Computed values

[DFT (r2SCAN)] amorphous InGaZnO4 (a-InGaZnO4), O atom (bonded to 1 In, 1 Ga and 2 Zn; to 1 In, 1 Ga and 1 Zn without the defect; 2.62 Å from the defect) at interstitial H (charge -1; as H on metal; nearest metals Ga at 1.5 Å, Zn at 2.3 Å, Ga at 2.5 Å, Ga at 2.9 Å and Zn at 3.0 Å) (remark: such values missed their lab check; a learned potential made the glass; the structure isn't a minimum in HSE06; usually not the lowest form at this charge): ¹⁷O quadrupole coupling constant (C_Q) = 1.86 MHz, η (EFG) = 0.42